DFT results

Ti5Si3 (P63/mcm) by r2SCAN -> phonon-limited resistivity at 300 K along the best direction in r2SCAN, with any correction for spin-orbit coupling 30.14 μΩ cm
hexagonal CoAl6Si2 (P-62m) by r2SCAN -> phonon-limited resistivity at 300 K along the best direction in r2SCAN, with any correction for spin-orbit coupling 6.79 μΩ cm
monoclinic La3ZnGaGe4 (Cm) by r2SCAN -> phonon-limited resistivity at 300 K along the best direction in r2SCAN, with any correction for spin-orbit coupling 48.51 μΩ cm
orthorhombic MoNi2Rh (Pmm2) by r2SCAN -> phonon-limited resistivity at 300 K along the best direction in r2SCAN, with any correction for spin-orbit coupling 27.28 μΩ cm
ZrNb2C2 (R-3m), spin-orbit: if heavy by r2SCAN -> phonon-limited resistivity at 300 K along the best direction in r2SCAN, with any correction for spin-orbit coupling 17.16 μΩ cm, ratio of the highest to the lowest resistivity by direction in r2SCAN, with any correction for spin-orbit coupling 1.24, phonon-limited resistivity at 77 K by Ziman's formula 1.55 μΩ cm, rise of the phonon-limited resistivity with temperature at 300 K in r2SCAN, with any correction for spin-orbit coupling 0.460 % per K, Drude lifetime of the electrons at 300 K in r2SCAN, with any correction for spin-orbit coupling 20.0 fs, plasma energy in r2SCAN, with any correction for spin-orbit coupling 3.65 eV
rhombohedral ordered Zr0.75Ti0.25N (R-3m) by r2SCAN -> phonon-limited resistivity at 300 K along the best direction in r2SCAN, with any correction for spin-orbit coupling 20.99 μΩ cm
cubic SmCu4Ag (F-43m) by r2SCAN -> phonon-limited resistivity at 300 K along the best direction in r2SCAN, with any correction for spin-orbit coupling 29.19 μΩ cm
trigonal DyAl2Si2 (P-3m1) by r2SCAN -> phonon-limited resistivity at 300 K along the best direction in r2SCAN, with any correction for spin-orbit coupling 10.46 μΩ cm
β1-NiZn (P4/mmm), spin-orbit: if heavy by r2SCAN -> phonon-limited resistivity at 300 K along the best direction in r2SCAN, with any correction for spin-orbit coupling 2.51 μΩ cm, ratio of the highest to the lowest resistivity by direction in r2SCAN, with any correction for spin-orbit coupling 1.97, phonon-limited resistivity at 77 K by Ziman's formula in r2SCAN, with any correction for spin-orbit coupling 0.58 μΩ cm, rise of the phonon-limited resistivity with temperature at 300 K in r2SCAN, with any correction for spin-orbit coupling 0.362 % per K, Drude lifetime of the electrons at 300 K in r2SCAN, with any correction for spin-orbit coupling 31.4 fs, plasma energy in r2SCAN, with any correction for spin-orbit coupling 6.47 eV
tetragonal La2O (P4/mmm) by r2SCAN -> phonon-limited resistivity at 300 K along the best direction in r2SCAN, with any correction for spin-orbit coupling 52.62 μΩ cm
cubic LaPd3S4 (Pm-3n), spin-orbit: if heavy by r2SCAN -> phonon-limited resistivity at 300 K along the best direction in r2SCAN, with any correction for spin-orbit coupling 79.04 μΩ cm, ratio of the highest to the lowest resistivity by direction in r2SCAN, with any correction for spin-orbit coupling 1.00, phonon-limited resistivity at 77 K by Ziman's formula in r2SCAN, with any correction for spin-orbit coupling 13.17 μΩ cm, rise of the phonon-limited resistivity with temperature at 300 K in r2SCAN, with any correction for spin-orbit coupling 0.367 % per K, Drude lifetime of the electrons at 300 K in r2SCAN, with any correction for spin-orbit coupling 10.2 fs, plasma energy in r2SCAN 2.47 eV
Heusler Ni2TiIn by r2SCAN -> phonon-limited resistivity at 300 K along the best direction in r2SCAN, with any correction for spin-orbit coupling 55.53 μΩ cm
tetragonal LaPdIn5 (P4/mmm) by r2SCAN -> phonon-limited resistivity at 300 K along the best direction in r2SCAN, with any correction for spin-orbit coupling 15.63 μΩ cm
monoclinic Sc5Se6 (C2/m) by r2SCAN -> phonon-limited resistivity at 300 K along the best direction in r2SCAN, with any correction for spin-orbit coupling 30.12 μΩ cm
YZr2N3 (P-3m1), spin-orbit: if heavy by r2SCAN -> phonon-limited resistivity at 300 K along the best direction in r2SCAN, with any correction for spin-orbit coupling 17.95 μΩ cm, ratio of the highest to the lowest resistivity by direction in r2SCAN, with any correction for spin-orbit coupling 1.17, phonon-limited resistivity at 77 K by Ziman's formula 1.51 μΩ cm, rise of the phonon-limited resistivity with temperature at 300 K in r2SCAN, with any correction for spin-orbit coupling 0.441 % per K, Drude lifetime of the electrons at 300 K in r2SCAN, with any correction for spin-orbit coupling 6.7 fs, plasma energy in r2SCAN, with any correction for spin-orbit coupling 6.20 eV
monoclinic MgZr4N5 (C2/m), spin-orbit: if heavy by r2SCAN -> phonon-limited resistivity at 300 K along the best direction in r2SCAN, with any correction for spin-orbit coupling 20.42 μΩ cm, ratio of the highest to the lowest resistivity by direction in r2SCAN, with any correction for spin-orbit coupling 1.76, phonon-limited resistivity at 77 K by Ziman's formula in r2SCAN, with any correction for spin-orbit coupling 2.33 μΩ cm, rise of the phonon-limited resistivity with temperature at 300 K in r2SCAN, with any correction for spin-orbit coupling 0.433 % per K, Drude lifetime of the electrons at 300 K in r2SCAN, with any correction for spin-orbit coupling 5.9 fs, plasma energy in r2SCAN, with any correction for spin-orbit coupling 5.56 eV
orthorhombic Ti4Ni2P3 (Amm2) by r2SCAN -> phonon-limited resistivity at 300 K along the best direction in r2SCAN, with any correction for spin-orbit coupling 54.18 μΩ cm
rhombohedral Cu5Ge (R32) by r2SCAN -> phonon-limited resistivity at 300 K along the best direction in r2SCAN, with any correction for spin-orbit coupling 8.46 μΩ cm
rhombohedral Ti3VC3N (R3m), spin-orbit: if heavy by r2SCAN -> phonon-limited resistivity at 300 K along the best direction in r2SCAN, with any correction for spin-orbit coupling 33.36 μΩ cm, ratio of the highest to the lowest resistivity by direction in r2SCAN, with any correction for spin-orbit coupling 1.07, phonon-limited resistivity at 77 K by Ziman's formula in r2SCAN, with any correction for spin-orbit coupling 2.06 μΩ cm, rise of the phonon-limited resistivity with temperature at 300 K 0.473 % per K, Drude lifetime of the electrons at 300 K in r2SCAN, with any correction for spin-orbit coupling 8.6 fs, plasma energy in r2SCAN, with any correction for spin-orbit coupling 4.08 eV
orthorhombic Sc2InO (Cmcm) by r2SCAN -> phonon-limited resistivity at 300 K along the best direction in r2SCAN, with any correction for spin-orbit coupling 28.46 μΩ cm
orthorhombic Sr4Zn3Ge (Amm2), spin-orbit: if heavy by r2SCAN -> phonon-limited resistivity at 300 K along the best direction in r2SCAN, with any correction for spin-orbit coupling 36.02 μΩ cm, ratio of the highest to the lowest resistivity by direction in r2SCAN, with any correction for spin-orbit coupling 6.23, phonon-limited resistivity at 77 K by Ziman's formula in r2SCAN, with any correction for spin-orbit coupling 15.33 μΩ cm, rise of the phonon-limited resistivity with temperature at 300 K in r2SCAN, with any correction for spin-orbit coupling 0.344 % per K, Drude lifetime of the electrons at 300 K in r2SCAN, with any correction for spin-orbit coupling 13.3 fs, plasma energy in r2SCAN, with any correction for spin-orbit coupling 2.24 eV
orthorhombic Y2PdGe (Amm2), spin-orbit: if heavy by r2SCAN -> phonon-limited resistivity at 300 K along the best direction in r2SCAN, with any correction for spin-orbit coupling 22.34 μΩ cm, ratio of the highest to the lowest resistivity by direction in r2SCAN, with any correction for spin-orbit coupling 6.12, phonon-limited resistivity at 77 K by Ziman's formula 7.29 μΩ cm, rise of the phonon-limited resistivity with temperature at 300 K in r2SCAN, with any correction for spin-orbit coupling 0.353 % per K, Drude lifetime of the electrons at 300 K in r2SCAN, with any correction for spin-orbit coupling 14.8 fs, plasma energy in r2SCAN, with any correction for spin-orbit coupling 2.83 eV
Sc2TiN3 (P-3m1), spin-orbit: if heavy by r2SCAN -> phonon-limited resistivity at 300 K along the best direction in r2SCAN, with any correction for spin-orbit coupling 18.54 μΩ cm, ratio of the highest to the lowest resistivity by direction in r2SCAN, with any correction for spin-orbit coupling 2.15, phonon-limited resistivity at 77 K by Ziman's formula 1.25 μΩ cm, rise of the phonon-limited resistivity with temperature at 300 K in r2SCAN, with any correction for spin-orbit coupling 0.478 % per K, Drude lifetime of the electrons at 300 K in r2SCAN, with any correction for spin-orbit coupling 11.2 fs, plasma energy in r2SCAN, with any correction for spin-orbit coupling 4.39 eV
cubic Y4AsS3 (Pm-3m), spin-orbit: if heavy by r2SCAN -> phonon-limited resistivity at 300 K along the best direction in r2SCAN, with any correction for spin-orbit coupling 23.34 μΩ cm, ratio of the highest to the lowest resistivity by direction in r2SCAN, with any correction for spin-orbit coupling 1.00, phonon-limited resistivity at 77 K by Ziman's formula in r2SCAN, with any correction for spin-orbit coupling 3.85 μΩ cm, rise of the phonon-limited resistivity with temperature at 300 K in r2SCAN, with any correction for spin-orbit coupling 0.360 % per K, Drude lifetime of the electrons at 300 K 6.74 fs, plasma energy in r2SCAN 5.58 eV